| Formula | Symmetry | Case | Functional | Remark | Surface energy γ [J m-2] |
|---|---|---|---|---|---|
| Pd3AuBi6Sb2 | R-3 | (0001) surface, 4.0 Å film | r2SCAN+SOC | doubtful: it includes the strain energy of another functional's geometry | 0.33 |